Simulation summary

When PrInO3 (Pnma) is calculated with r2SCAN+rVV10, the density is 7.34 g/cm³ and the energy above competing phases is -38 meV/atom.
When Cd₃SeS₂ (Cmc2₁) is calculated with r2SCAN+rVV10, the density is 5.09 g/cm³, the energy above competing phases is 2 meV/atom and the cohesive energy is 2.91 eV/atom.
We ran r2SCAN's bands fitted to HSE06's (with spin-orbit coupling) on RbLiTe (P4/nmm) and found that its band gap of the bands used, in HSE06 with spin-orbit coupling is 3.13 eV.
We ran HSE06 on Y2O2Te (C2/c) and found that its formation energy is -3.15 eV per atom.